Q: What does DFT (r2SCAN) give for InP (F-43m) with Ge on 1.56% of the In sites (3.1×10²⁰ cm⁻³) (periodic array of neutral dopants, at the undoped r2SCAN+rVV10 lattice, no spin-orbit coupling) (remark: not checked against measurements; its carriers are neither clearly free nor bound; the conduction band edge is ill-defined)?
A: The shift on doping of the lowest level into which the conduction band edge splits is -0.143 eV, the spectral weight of the lowest level into which the conduction band edge splits is 77 %, the shift on doping of the second-lowest level into which the conduction band edge splits is 0.323 eV and the spectral weight of the second-lowest level into which the conduction band edge splits is 22 %.

Q: What does HSE06 on r²SCAN geometries give for germanium-doped 4H-SiC (P6_3mc) with [Ge_C] = 7.6×10²⁰ cm⁻³ (1.56% of that sublattice) (periodic neutral impurity centers of 3m symmetry, pseudo-cubic site with a first shell of 4 Si, pristine r2SCAN lattice vectors, non-SOC calculation) (remark: not checked against measurements; another form is close in energy, and other methods may prefer it)?
A: The shift on doping of the lowest level into which the conduction band edge splits is -0.024 eV, the spectral weight of the lowest level into which the conduction band edge splits is 79 %, the shift on doping of the second-lowest level into which the conduction band edge splits is 0.074 eV, the spectral weight of the second-lowest level into which the conduction band edge splits is 11 %, the shift on doping of the third-lowest level into which the conduction band edge splits is 0.186 eV and the spectral weight of the third-lowest level into which the conduction band edge splits is 8 %.